Calculated properties

Co1 Ga4 Ru1 Sc3 (P-6)
functional: PBEsol
density of states within about 0.4 eV of the Fermi level: 0.565 states/eV per atom

Al1 Mg1 Nb1 Ru1 (F-43m), (110) surface, 13.3 Å thick
functional: HSE06
remark: doubtful
work function: 4.3 eV

Mn1 Ni1 Sn1 (P63/mmc)
functional: MACE-MPA-0 (machine-learned potential)
volume: 15 Å³ per atom

Cd1 O1 (P63mc), V(Cd)⁰ center (site 1 of 2), O-rich environment, 32 atoms per supercell
functional: HSE06
remark: doubtful: it includes the strain energy of another functional's geometry
defect formation energy: 3.8 eV

BaAgO2 (Cmmm)
functional: PBEsol
remark: doubtful: it relaxed to a cell whose proportions differ from the given one's by over 8%
elastic Debye temperature: 350.3 K

Pt1 Rh1 Si2 Y1 (P4/nmm), Pt(Y)⁰ center, 40-atom host supercell, chemical potentials taken from the elemental phases
functional: WC
remark: doubtful: it includes the strain energy of another functional's geometry
defect formation energy: 3.9 eV

Ag1 Mg3 Sr4 (P4/mmm), (110) surface, 14.3 Å thick
functional: r2SCAN
surface energy: 0.5 J/m²

Hf1 Nb1 Zr3, (010) surface slab, thickness ≈ 14 Å, indices referred to the ordered cell
functional: HSE03
work function: 3.8 eV